Calculated properties

amorphous SiO2 with 4.1 OH per nm², band of the O-H stretch of weakly hydrogen-bonded OH bonded to Si (3 modes per cell) at the reacting site after the step O-H* + HfCl4 → O-HfCl3* + HCl, 1.5 nm² cell
functional: r2SCAN+rVV10
remark: such values missed their lab check in r2SCAN+rVV10; one small patch, and a learned potential made the glass; the product may have lower forms
harmonic wavenumber (intensity-weighted mean): 3738 cm-1
harmonic wavenumber with D in place of H: 2722 cm-1

InGaZnO4 in the amorphous state, O atom (bonded to 3 In and 1 Ga at 1.85 to 2.24 Å), non-defective cell, melt-quench realization 6
functional: r2SCAN with semicore states
remark: such values missed their lab check; a learned potential made the glass
quadrupole coupling C_Q of ¹⁷O: -2.03 MHz